DFT results

According to r²SCAN-D4/SMD//B3LYP-D4 with no outer waters, the aqueous conversion of [Sn(C6H6O7)(OH)2(H2O)2] (distorted octahedral, singlet, ligand bound by 1 alcohol O and 1 carboxyl O, protonated at carboxyl O ×2) to [Sn(C6H6O7)(OH)2(H2O)] (octahedral, singlet, ligand bound by 1 alcohol O and 2 carboxyl O, protonated at carboxyl O ×2) (balanced by liquid water; ligand, in any protonation state: citrate) (remark: not checked against measurements) has a ΔG° at 25 °C of 13.8 kJ mol⁻¹.

At the r²SCAN+rVV10 level, a shorted capacitor of wurtzite AlN (0001) between B-ended ZrB2(0001) electrodes (8 cation planes thick, AlB2-type ZrB2 strained to fit the film, abrupt single-domain model) (remark: not checked against measurements) shows a fraction of the bulk out-of-plane polarization retained at the center of the film of 102 %.

According to r2SCAN, an isolated [0001] wire in vacuum, 0.64 nm in diameter, of Os (space group P6₃/mmc) (periodic cell containing 10 atoms) (remark: magnetic here, unlike the bulk, perhaps spuriously) has a mean change in bond length after relaxation, relative to the as-cut structure of -2.9 % and a greatest width of the nanowire between atomic centres of 5.4 Å.

According to r²SCAN on r²SCAN+rVV10 geometries, wurtzite ZnO with Be replacing Zn at the 180° domain wall on (21-30) (IDB*-type boundary kinked every 2½ cells, advancing by displacement of its kinks, defect in the 0 charge state, 89 Å² of wall per defect) (remark: not checked against measurements) has an energy barrier for the DW to step through the point defect, easy direction of motion of 0.651 eV, an energy barrier for the domain wall to step through the defect in the harder direction of 0.653 eV, a ΔE_barrier for the DW to pass the defect, overall, easier direction of 0.651 eV, an overall DW propagation barrier across the defect site (harder direction) of 0.661 eV and a domain-wall motion barrier without the defect, for the same wall area of 0.486 eV.

At the rev-vdW-DF2//r²SCAN+rVV10 level, MoO2Cl2 adsorbed on a full inhibitor layer of (dimethylamino)trimethylsilane (bound by SiMe3(NMe2) + H* → SiC3H9* + C2H7N; 2.8 per nm²) on amorphous SiO2 with 4.1 OH per nm² (1.45 nm² cell) (remark: not checked against measurements; one patch of a glass that a learned potential made; the slab has a lower form) shows a non-dissociative adsorption energy (negative if bound) of -0.37 eV.

According to rev-vdW-DF2, COH* → CO* + H* on Ir(111) has a stretched O-H bond length in the TS geometry (bond breaking) of 1.33 Å, a ν_imag of the transition state (magnitude, slab frozen) of 1688 cm^-1, a net Bader charge of the adsorbate at the transition state of -0.22 e and a change in forward activation energy on including zero-point energy of -0.17 eV.

At the r²SCAN+rVV10 level, the etch step (*Si)3CH + H2O(g) → (*Si)3C(OH) + H2(g) (H2O replacing H) on 4H-SiC(000-1):H (1 H per top C) (cell area 0.98 nm²) (remark: on the hexagonally stacked one of this polytype's two terraces) shows a position of the slab's highest filled level prior to reaction, with the vacuum level set to zero of -4.09 eV, a lowest unoccupied orbital energy of the initial slab on the absolute vacuum scale of -1.16 eV and a change in the slab's outward dipole per simulation cell on going from the unreacted surface to the saddle point of -0.19 e Å.

At the r²SCAN+rVV10 level, the 180° domain boundary on (31-40) in wurtzite BN (kinked IDB*, kink spacing 3½ cells, migrating by kink motion, -4% biaxial strain perpendicular to the polar axis) shows an average bond length of B in the domain interior of 1.524 Å, a ⟨d(B)⟩ at the DW of 1.517 Å and an average B bond length in the activated state for wall propagation of 1.514 Å.

According to rev-vdW-DF2, Mo(110) with adsorbed C₂H₄ (remark: this method missed its lab check on binding energies) has a harmonic ΔG_ads at 200 °C, 10 Pa of -0.60 eV, a harmonic ΔG_ads at 300 °C, 10 Pa of -0.35 eV and a harmonic ΔG_ads at 400 °C, 10 Pa of -0.09 eV.

At the rev-vdW-DF2//r²SCAN+rVV10 level, the reaction [C2H5O]* + Hf(NMe2)4 → NMe2* + [C2H5O]Hf(NMe2)3 (Hf(NMe2)4 = tetrakis(dimethylamido)hafnium) at a full inhibitor layer of ethanol (bound by EtOH → C2H5O* + ½ H2; 6.7 per nm²) on clean (110) surface of tungsten (surface cell area 1.48 nm²) (remark: not checked against measurements; an inhibitor lifts off the surface, over an unknown barrier; an unconfirmed saddle) shows a transition-state level, with the zero of energy at the separated reactants of 2.01 eV and a barrier height measured from the adsorbed state of 2.62 eV.

According to scalar-relativistic MP2, a neutral B atom interacting with a neutral Mn atom in vacuum (lowest state identified, spin-unrestricted SCF) (remark: less sure, as one determinant describes the pair poorly; unlike r2SCAN's) has a twice the total spin projection (2S_z) at 1.5 Å of 0.00.

According to RPBE//r²SCAN+rVV10, the etch step *PtF5 + *F → PtF6(g) (the Pt is an adatom, and takes F from the terrace) on Pt(111) with 0.9 F per nm² on its terrace (1.07 nm² cell) (remark: not checked against measurements; a higher saddle may lie on the way; a lower path may exist; its electronic state is in doubt; other bonds change too; the open-shell product is less sure) has an overall energy barrier, desorption included (largest energy rise from any state to any later state) of 1.78 eV.

According to RPBE, Cl on the Ni site at the Σ11 (113)[1-10] symmetric tilt grain boundary in fluorite NiSi₂ (solute coverage of one atom per 0.72 nm²) (remark: not checked against measurements; the solute relaxes over 1 Å off that site) has a solute binding energy at the most stable site relative to a substitutional site in bulk NiSi₂, negative if bound of -2.31 eV.

According to CCSD(T)//ωB97X-D3(BJ), the gas-phase dissociation SiH3(OSiMe3) → SiH2(OSiMe3) + H (remark: not checked against measurements) has a BDE at 0 K of 3.95 eV.

At the HSE06 ΔSCF on r²SCAN geometries level, an O atom (neighbours Ga at 1.86 Å (which has 4 O), In at 2.11 Å (5 O), In at 2.12 Å (6 O); 3.4 Å from the defect) at an O vacancy holding one H (charge -1; as H on metal; the missing O was bonded to 3 In and 1 Ga; nearest metals Ga at 1.6 Å, In at 2.3 Å, In at 2.6 Å, In at 3.0 Å and In at 3.6 Å) in amorphous In-Ga-O with In:Ga = 3:1 (remark: not checked against measurements; a learned potential made the glass; it may ionize in a larger cell; metals trap two of the electrons, and in HSE06 such forms are almost never as stable as charge +1; without the cell's charged background, about 0.2 eV higher per unit of positive charge) shows an E_B(O 1s) − ⟨E_B(O 1s, defect-free film)⟩ of 0.09 eV.

According to B2GP-PLYP-D3(BJ)//ωB97X-D3(BJ), the removal of one hydrogen atom from an isolated Si₂H₅Cl molecule to leave SiH₂ClSiH₂ (parent molecule: chlorodisilane) (remark: not checked against measurements) has a BDE at 0 K of 3.67 eV.

According to PBEsol ΔSCF on r²SCAN+rVV10 geometries, a surface Zr atom (bonded to 6 O, and to N of the adsorbate; 1.5 Å below the adsorbate-free surface's top heavy atom; one of 2 alike) beside the adsorbed product of the step O-H* + Hf(NMe2)4 → O-Hf(NMe2)3* + HNMe2 on hydroxylated monoclinic ZrO₂ (-111) facet with 4.5 μ-OH groups per nm² (at a coverage of 0.75/nm²) (remark: its lab check passed, but had no case like this; the product may have lower forms; less sure for a transition metal in a compound) has a XPS chemical shift of Zr 3d5/2 from the substrate component of -0.08 eV.

At the PBEsol on r²SCAN geometries level, interstitially incorporated Ge in amorphous Si₃N₄ (mean over the most stable site of each cell) (remark: not checked against measurements; a learned potential made the glass; the guest binds to a flaw of the glass in some cells) shows a (2+/0) thermodynamic transition level above the valence band edge of 1.03 eV.

At the ωB97M-V//ωB97X-D3(BJ) level, gaseous RhH(CO)3 (name: tricarbonylhydridorhodium) shows a ΔE_relax (cation, neutral geometry → cation geometry) of -0.30 eV and an energy of the relaxed anion relative to the anion at the neutral geometry of -0.14 eV.

According to r²SCAN ΔSCF on r²SCAN+rVV10 geometries, an S atom (bonded to 2 C, and to Ru of the surface) of intact adsorbed thiophene on pristine ruthenium (0001) substrate (at a coverage of 0.99/nm²) (remark: its lab check passed, but had no case like this; at best metastable, as a reacted form is lower) has a S 2p3/2 core-level binding energy relative to E_F (calibrated against one experimental peak) of 163.39 eV.

At the r2SCAN level, an O atom (bonded to 2 In and 2 Zn; 2.68 Å from the defect) at an O vacancy holding one H (charge -1; as H on metal; the missing O was bonded to 1 In, 1 Ga and 1 Zn; nearest metals In at 1.5 Å, Ga at 1.7 Å, Zn at 1.9 Å, Zn at 3.4 Å and Zn at 3.4 Å) in a-InGaZnO₄ at a low density of 5.24 g/cm³ (remark: such values missed their lab check; a learned potential made the glass; metals trap two of the electrons, and in HSE06 such forms are almost never as stable as charge +1) shows a NQCC C_Q for ¹⁷O of 1.78 MHz and a quadrupolar asymmetry parameter η_Q of 0.73.

At the ωB97M-V/SMD//B3LYP-D4 level, the third transition state in the aqueous cleavage of the Si-C bond of SiF3-CH(SiH3)2 (a cluster model of SiC or SiCO) by HF2⁻ (3 further explicit waters, etchant at 1 mol/L, associative path; at this point: Si-C breaks and 3 H transfers) shows a WBI(Si–C_leaving) of 0.24, an intrinsic atomic orbital (IAO) charge on the Si center of 2.01 e and an IAO charge q(C) of the leaving atom of -1.33 e.

According to PBEsol on r²SCAN geometries, vacancy-mediated migration of Si in TiC (space group Fm-3m) (Ti-site species + V_Ti pair, chemical-potential range cut off by elemental precipitation or spontaneous vacancies, stability against other compounds not imposed) (remark: the same calculation in r2SCAN missed its lab check; an upper bound; a lower path may be missing; diffusion in real samples may be far faster) has a Ti-rich activation energy for diffusion via equilibrium vacancies of 8.76 eV and a C-rich activation energy for diffusion via equilibrium vacancies of 8.09 eV.

At the ωB97M-V/C-PCM//B3LYP-D4 level, the aqueous reaction HCl + GaCl2(NH2)(H2O) → NH3 + GaCl3(H2O) (undissociated molecules at 1 mol/L in pure water, no explicit solvent) (remark: checked against only a few measurements) shows a free-energy change ΔG from reactants to products at 25 °C of -2.3 kJ mol⁻¹.

According to LAK on r²SCAN geometries, an O atom (bonded to 2 Ga and 1 Zn; 3.32 Å from the defect) at an O vacancy (charge +2; the missing O was bonded to 1 Ga and 2 Zn; nearest metals Ga at 2.3 Å, Zn at 2.9 Å, Ga at 2.9 Å, Zn at 2.9 Å and Ga at 3.3 Å) in amorphous Ga-Zn oxide (Ga:Zn = 5:1) (remark: such values missed their lab check; a learned potential made the glass) has a NQCC C_Q for ¹⁷O of 5.23 MHz.

According to ωB97M-V/SMD//B3LYP-D4 with 12 explicit outer waters, aqueous-phase [In(H₂PO₄)₂(H₂O)₄]+ (octahedral, singlet, ligand bound by 2 phosphoryl O, protonated at phosphoryl O ×4; ligand, in any protonation state: phosphate) has a sum of IAO charges on the outer-shell water molecules of 0.62 e.

At the r²SCAN+rVV10//rev-vdW-DF2 level, the reaction MoO2Br2(g) + 3 SiH4(g) → MoSi2(s) + SiBr2(g) + 4 H2(g) + 2 H2O(g) (remark: this method missed its lab check, putting depositions too far uphill) shows a reaction energy without zero-point or thermal corrections of -1.32 eV, a thermodynamic driving force as ΔG of reaction at 200 °C, each gas at 1 bar of -2.77 eV, a thermodynamic driving force as ΔG of reaction at 300 °C, each gas at 1 bar of -3.10 eV and a thermodynamic driving force as ΔG of reaction at 400 °C, each gas at 1 bar of -3.45 eV.

According to HSE06, oxygen vacancy with 2 incorporated fluorine atoms near the interface of amorphous Al₂O₃ on amorphous InGaZn₄O₇ (at a depth of 0.2 Å in amorphous Al₂O₃ from interface 1) (remark: one site in one model; a nearby site is lower; a lower state of another sort isn't counted; a lower structure may be missing; not checked against measurements) has a dissociation energy into 2 separate interstitial F atoms 7.0 Å into amorphous InGaZn₄O₇ (positive if bound), Fermi level at the valence band maximum of amorphous InGaZn₄O₇ of -2.82 eV, an E_B (bound if positive) relative to 2 separate interstitial F atoms at 7.0 Å in a-InGaZn₄O₇, for E_F = E_midgap(a-InGaZn₄O₇) of 0.76 eV and a binding energy, positive = bound, referenced to 2 separate F interstitial atoms 7.0 Å into the amorphous InGaZn₄O₇, at E_F = E_C(a-InGaZn₄O₇) of 0.93 eV.

According to r2SCAN, Pᵢ in TiSi₂ (space group Fddd) (most stable site, P takes a site of Si and pushes that atom out, P next to 4 Si and 4 Ti, host Si displaced off the lattice sites, P taken from P2 gas) (remark: not checked against measurements; a lower, broken-up form of the interstitial isn't counted) has a solution energy E_sol excluding zero-point energy of 1.24 eV and a heat of solution with zero-point correction of 1.27 eV.

According to r²SCAN-D4//ωB97X-D3(BJ), the gas-phase dissociative ionization e⁻ + W(iPr)Cl5 → W(iPr)Cl4⁺ + Cl + 2 e⁻ (remark: not checked against measurements; a ground state's spin is unsure) has a thermochemical threshold E_th(0 K) of 9.87 eV.

According to harmonic transition-state theory on RPBE//rev-vdW-DF2, CCCCC* → CCC* + C2* on Ni/Si-terminated NiSi(111) has a log10 of the reverse rate constant in s⁻¹ at 300 °C, per site at unit coverages of -1.1.

At the r²SCAN-D4//ωB97X-D3(BJ) level, the dissociative ionization channel e⁻ + GeH₂(C₂H₄)(g) → GeH₂⁺(g, loosely bound fragments) + C₂H₄(g) + 2 e⁻ (remark: not checked against measurements) shows a thermochemical threshold E_th(0 K) of 9.91 eV.